Formula; Space group; Functional; Remark; ΔEf [eV atom⁻¹]
YMo₂W₂Cu₃O₁₂; C2/m, #12; DFT (PBEsol); doubtful; -1.7
FeRhPdZn; F4̄3m, #216; r2SCAN meta-GGA; -; -0.4